[r2SCANh] BeMgAg₂Li₂Si₂S₈ (space group P1): E_f = -1.02 eV per atom
[r2SCAN+rVV10] BeHgO₂ (space group P4₁2₁2): E_f = -1.60 eV per atom
[r2SCAN meta-GGA] PtPdFe (space group I4mm): E_f = -0.25 eV per atom
[optB86b-vdW] AuSe₃ (space group P2/c), no spin: E_f = -0.02 eV per atom